Calculated properties

tetragonal ordered Sc₀.₂₅In₀.₂₅Al₀.₅N in P4̄m2, No. 115, +1.2% biaxial strain in the (100) plane | rSCAN | total energy per atom referenced to zero strain: 3.866 meV per atom | mean in-plane stress (negative in compression): 4.193 GPa
PbCdS2 in P3m1 | r2SCAN+rVV10 | calculated bandgap: 1.2 eV
trigonal In₂AlP₂As in P3̄m1, No. 164, on the lattice of In2AlP2Sb | HSE06 | calculated bandgap: 0.0 eV
tetragonal BaSrPt in I4mm, No. 107 | r2SCAN+rVV10 | formation energy from the elements: -0.6 eV atom⁻¹
rhombohedral KLi₃AgNBr₂ in R3m, No. 160 | r2SCAN | formation energy from the elements: -0.9 eV atom⁻¹
orthorhombic ordered BaSe₀.₂₅S₀.₅Te₀.₂₅ in Pmmm, No. 47, +1% uniaxial strain along [001] | r2SCAN | total energy per atom referenced to zero strain: 0.565 meV per atom | uniaxial tensile stress (negative in compression): 0.491 GPa
monoclinic ordered YHf₀.₂₅Zr₀.₇₅Sb in C2/m, No. 12 | PBEsol | longitudinal wave velocity of the polycrystalline aggregate: 4.498 km s⁻¹ | transverse wave speed c_T in a polycrystalline solid: 2.481 km s⁻¹ | Debye temperature from elastic constants: 284.2 K
tetragonal In₄SnS₃ in I4/mmm, No. 139 | HSE06 | formation energy from the elements: -0.3 eV atom⁻¹
tetragonal ordered TiTa₀.₅Nb₀.₅Ge₂As₂ in I4mm, No. 107 | PBEsol | volume: 16 Å3/atom
tetragonal K₂LiScBr₆ in I4/m, No. 87 | LDA (remark: doubtful: it includes the strain energy of another functional's geometry) | formation energy from the elements: -2.0 eV atom⁻¹
SrFe2C2 in I4/mmm | r2SCAN | volume: 13 Å3/atom
trigonal GeSi₂ in P3m1, No. 156 | PBEsol | calculated bandgap: 0.4 eV
rhombohedral RaNiBr₆ in R3̄m, No. 166 | HSE06 (remark: without LO-TO splitting) | maximum zone-center phonon frequency (no LO-TO splitting): 284 cm^-1
tetragonal Ag₂CdZrS₄ in I4̄2m, No. 121, -0.5% biaxial strain in the (100) plane | mBEEF | volume: 25 Å3/atom
monoclinic MnCoP₄ in P2/m, No. 10 | PBEsol | volume: 13 Å3/atom
orthorhombic Sr₂Lu₂AgAuS₆ in Amm2, No. 38 | HSE06 | volume: 22 Å3/atom